LaFeIrSi2 in C2, no. 5 by optB88-vdW (remark: doubtful: it includes the strain energy of another functional's geometry) -> energy relative to the ordered I-4m2 structure -1.952 meV per atom
GeSc2S4 in Cmme, no. 67 by r²SCAN (remark: doubtful: the cell's symmetry or starting geometry may have kept it from a lower structure) -> energy relative to the ordered I-4m2 structure 6.666 meV per atom